Q: What does r2SCAN with semicore states give for an O atom (bonded to 2 Ga and 1 Zn at 1.83 to 1.91 Å) in amorphous GaZnO_x (Ga/Zn = 2/1) (defect-free, melt-quenched sample 8) (remark: such values missed their lab check; a learned potential made the glass)?
A: The electric quadrupole coupling constant C_Q of the O-17 nucleus is 5.42 MHz.

Q: What does r2SCAN meta-GGA give for an O atom (of a hydroxyl; neighbours Ga at 1.86 Å (which has 4 O), Zn at 2.02 Å (4 O); H at 0.986 Å; 0.99 Å from the defect) at interstitial H (charge +1; as a hydroxyl; nearest metals Ga at 2.3 Å, Ga at 2.3 Å, Zn at 2.4 Å, Ga at 2.7 Å and Zn at 3.0 Å) in amorphous GaZnO_x (Ga/Zn = 1/1) (remark: such values missed their lab check; a learned potential made the glass; includes a lasting rearrangement of the glass; the sign means little, as η is near 1)?
A: The electric quadrupole coupling constant C_Q of the O-17 nucleus is 6.04 MHz and the asymmetry parameter of the nuclear quadrupole interaction is 0.82.